First-principles data

We ran DFT (r2SCAN) on the bcc Mo Σ5 (310)[001] symmetrical tilt grain boundary containing Sn (occupying Mo lattice sites, 1.27 solutes per nm²) and found that its minimum Sn-Mo distance is 2.72 angstrom, its q_Bader(Sn solute) is -0.22 e and its change in grain boundary normal expansion with respect to the clean boundary is 0.06 angstrom.